Computed values

vdW-DF3-opt1 run on Nb5In3 [#65] finished: volume = 19 A^3/atom
MACE-MPA-0 (machine-learned potential) run on Rb2Cu2OSe [Amm2] finished: volume = 29 A^3/atom